Simulation summary

crystal & symmetry & functional & bulk modulus K [GPa] \\
\hline
V2Ru3Si & Cmmm & r2SCAN & 262 \\